## Gd3CuO6 [P-1], (110) surface, 5.9 Å film
HISS results
ionization potential: 7.01 eV

## RbKMgH4 [I4mm], (100) surface, 10.1 Å film
HSE06 results
ionization potential: 4.07 eV

## GaAlBAs3(010) slab [Cm], 5.6 Å film
HSE06 results
ionization potential: 5.56 eV

## Mn2Ta2O7(010) slab [C2/m], 8.9 Å film
r2SCAN+rVV10 results
remark: not the ground state
ionization potential: 5.67 eV